formula, functional, remark, Al-I bond length within the adsorbate [Å]
Al(C₂H₅)I adsorbed on Al-terminated D023-ZrAl₃(110), rev-vdW-DF2, "some starts fell apart, so it may be short-lived", 2.91